First-principles data

At the r²SCAN level, Fe4CoB3 (I4/mcm) shows a largest local moment of 2.46 Bohr magnetons, a saturation magnetisation μ_0M_s of 1.79 T, an unsigned degree of spin polarisation at E_F of 43 % and an energy gain of the FM state over the most stable alternative spin configuration of 41 meV per magnetic atom. According to r²SCAN, TiMo3B8 (P-6m2, no. 187) has a shear modulus of 243 GPa and a Young's modulus E of 571 GPa. According to diffusion Monte Carlo on cohesion (with LDA's fixed nodes), Cs3K7BaSb4 (R3m, no. 160) has a diffusion Monte Carlo cohesive energy of 2.00 eV per atom. According to r2SCAN+U+rVV10, CoSn2O2F3 (P2_1/c, no. 14) has a cell volume per atom of 15.0 Å3/atom. According to r2SCAN+rVV10, Si3O5NH (Cm) has a net magnetic moment μ of 0.00 μ_B/atom. According to r²SCAN, the (100) facet of Mo3C2 (Fddd, no. 70) has a vacuum work function of 4.32 eV. At the PBEsol+DMFT at 600 K with a fixed double counting, paramagnetic level, Mg6FeRu3 (R32, no. 155) (double counting: fixed, bands: pbesol, kelvin: 600) shows a paramagnetic DMFT band gap of 0.0 eV, a mass renormalisation factor within DMFT of 1.70, a γ_DMFT per f.u. of 27.9 mJ/(mol K²), a maximum single-axis long-lived local moment of the paramagnetic phase from DMFT of 1.30 Bohr magnetons and a maximum DMFT instantaneous local moment √⟨m_z²⟩ of 2.14 Bohr magnetons. According to r2SCAN+rVV10, Mg4Si2O7(OH)2·H2O (Cm, no. 8) has a cell volume per atom of 11.4 Å3/atom.